At the r2SCAN+rVV10 level, sphalerite-type GaN with Zn and Ge occupying 8.33% and 8.33% of the cation sublattice, respectively (zero stress, one Ga40Zn4Ge4N48 special quasirandom structure (SQS)) shows an effective coordination number (ECN) of N of 3.9 and a d_mean(N), bond length of 1.941 angstrom.
According to r2SCAN+rVV10, rock salt GaN with Zn on 8.33% of the cation sites and Sn on 8.33% of the cation sites (stress-free, one quasi-random Ga40Zn4Sn4N48 cell) has an effective coordination number (ECN) of N of 5.9 and a d_mean(N), bond length of 2.123 angstrom.
According to r2SCAN+rVV10, AlN:Mg,Ta (25 and 12.5 cat%, respectively), layered hexagonal structure with the layers fixed flat (pinned to the wurtzite polymorph's (0001) surface mesh, biaxial in-plane strain of -3%, cation disorder from a single Al30Mg12Ta6N48 SQS) has an effective coordination number (ECN) of N of 3.4 and a d_mean(N), bond length of 1.828 angstrom.
At the r2SCAN+rVV10 level, AlN:Ca,Ti (16.7 and 16.7 cat%, respectively), layered hexagonal structure with the layers fixed flat (pinned to the wurtzite polymorph's (0001) surface mesh, biaxial in-plane strain of +2%, cation disorder from a single Al32Ca8Ti8N48 SQS) shows an effective coordination number (ECN) of N of 3.6 and a d_mean(N), bond length of 1.924 angstrom.
According to r2SCAN+rVV10, sphalerite-type AlN with Li and Si occupying 2.08% and 4.17% of the cation sublattice, respectively (zero stress, one Al45Si2LiN48 special quasirandom structure (SQS)) has an effective coordination number (ECN) of N of 3.9 and a d_mean(N), bond length of 1.882 angstrom.
At the r2SCAN+rVV10 level, sphalerite-type AlN with Ga and Lu occupying 12.5% and 12.5% of the cation sublattice, respectively (zero stress, one Al36Ga6Lu6N48 special quasirandom structure (SQS)) shows an effective coordination number (ECN) of N of 3.8 and a d_mean(N), bond length of 1.922 angstrom.
According to r2SCAN+rVV10, zinc blende AlN with Mg on 25% of the cation sites and W on 8.33% of the cation sites (stress-free, one quasi-random Al32Mg12W4N48 cell) has an effective coordination number (ECN) of N of 3.7 and a d_mean(N), bond length of 1.919 angstrom.
According to r2SCAN+rVV10, sphalerite-type AlN with Sr and Sn occupying 8.33% and 8.33% of the cation sublattice, respectively (zero stress, one Al40Sr4Sn4N48 special quasirandom structure (SQS)) has an effective coordination number (ECN) of N of 3.7 and a d_mean(N), bond length of 1.917 angstrom.
At the r2SCAN+rVV10 level, Li/Si co-doped rocksalt AlN with 8.33% Li and 16.7% Si on the cation sites (zero stress, one Al36Si8Li4N48 special quasirandom structure (SQS)) shows an effective coordination number (ECN) of N of 5.7 and a d_mean(N), bond length of 1.993 angstrom.
At the r2SCAN+rVV10 level, layered hexagonal (held flat) Al0.75Sc0.25N with Hf on 6.25% of the cation sites and compensating vacancies on 2.08% of the cation sites (clamped to the wurtzite phase's (0001) plane at -3% biaxial strain, one quasi-random Al32Sc12Hf3N48 cell) shows an effective coordination number (ECN) of N of 3.1 and a d_mean(N), bond length of 1.842 angstrom.